Task: estimate the r²SCAN result for Co2CuGe2 (space group P-6m2).
Answer: minimum matching area on InP(001) within 2% lattice mismatch 70 Å² and lattice mismatch strain with the InP(001) substrate at the best simple match 5.7 %

Task: estimate the r²SCAN result for MnCo3Ge2 (space group P-3m1).
Answer: minimum matching area on InP(001) within 2% lattice mismatch 227 Å² and lattice mismatch strain with the InP(001) substrate at the best simple match 3.9 %